Within r²SCAN+rVV10, monoclinic C15H18O5 [P21, No. 4] is found to have a formation energy per atom of -0.31 eV/atom.
tetragonal PdAuZn [I4mm, No. 107] was studied in r2SCAN, where its Pd 4d electron count per atom (filled states) equals 9.5, its occupied Pd 4d band centre relative to E_F equals -2.84 eV, its Au 5d electron count per atom (filled states) equals 9.8, its occupied Au 5d band centre relative to E_F equals -4.71 eV, its Zn 3d electron count per atom (filled states) equals 10 and its occupied Zn 3d band centre relative to E_F equals -7.58 eV.
orthorhombic Ni2PdZn8 [Cmmm, No. 65] was studied in r2SCAN, where its ⟨q_Bader⟩(Ni) equals -0.41 e, its ⟨q_Bader⟩(Pd) equals -0.81 e and its ⟨q_Bader⟩(Zn) equals 0.20 e.
Within r2SCAN, Mg4Pt5Cu [P4/mmm] is found to have a second-order elastic constant C11 of 239 GPa, a second-order elastic constant C12 of 78.0 GPa, a second-order elastic constant C13 of 136 GPa, a second-order elastic constant C33 of 164 GPa, a second-order elastic constant C44 of 90.8 GPa and a second-order elastic constant C66 of 68.7 GPa.
orthorhombic Y2GeSi [Amm2, No. 38] was studied in r2SCAN, where its Im ε_inter at ħω = 3 eV equals 16 and its Im ε_inter at ħω = 5 eV equals 8.9.
triclinic C4H4BrCu3N6 [P-1, No. 2] was studied in r²SCAN+rVV10, where its Cu 3d electron count per atom (filled states) equals 9.7, its occupied Cu 3d band center relative to the valence band maximum equals -1.60 eV, its C 2p electron count per atom (filled states) equals 2.1, its occupied C 2p band center relative to the valence band maximum equals -6.34 eV, its N 2p electron count per atom (filled states) equals 3.1 and its occupied N 2p band center relative to the valence band maximum equals -5.87 eV.
Within r2SCAN, monoclinic SrCdB2O5 [C2/c, No. 15] is found to have a shear elastic modulus of 37.0 GPa, a tensile modulus of 98.0 GPa, a ν of 0.33, a ρ of 4.68 g/cm³, a K of 92.8 GPa and an A_U of 0.53.
Within r²SCAN+rVV10, monoclinic Th(C2O4)2·4H2O [C2/c, No. 15] is found to have a B/G of 2.63, a v_l of 4.10 km/s, a transverse speed of sound of 2.06 km/s, an average speed of sound of 2.31 km/s, a θ_D of 318 K and a minimum lattice thermal conductivity of 0.98 W/(m K).
monoclinic Ag2Zn3Al [C2/m, No. 12] was studied in r2SCAN, where its unscreened plasma energy of the conduction electrons equals 6.78 eV, its lowest unscreened intraband plasma energy over electric-field directions equals 6.17 eV, its lowest plasmon energy equals 10.31 eV, its plasmonic figure of merit −ε′/ε″ at 633 nm equals 1.1, its opaque-surface solar absorptance α_sol equals 18 % and its daylight transmission at 10 nm thickness equals 16 %.
Within r²SCAN shifted to the HSE06 gap, monoclinic Na2Cr2TiSe6 [C2/m, No. 12] is found to have a theoretical energy difference ΔE (absorption onset minus band gap) of 0.22 eV, a photon energy at which the direct absorption coefficient reaches 10 μm⁻¹ of 1.50 eV, a coefficient of direct absorption for 589 nm light of 13 per μm and a limiting efficiency of a 0.5-micrometre-thick solar cell based on the direct absorption spectrum of 26.8 %.
monoclinic K3Ce2PrS6 [C2/m, No. 12] was studied in HSE06 (remark: 4f levels left out), where its theoretical minimum direct band gap equals 2.92 eV.
rhombohedral K4Ac3PaSe8 [R-3m, No. 166] was studied in r²SCAN+rVV10, where its ⟨q_Bader⟩(K) equals 0.80 e, its ⟨q_Bader⟩(Ac) equals 1.96 e, its ⟨q_Bader⟩(Pa) equals 1.99 e and its ⟨q_Bader⟩(Se) equals -1.39 e.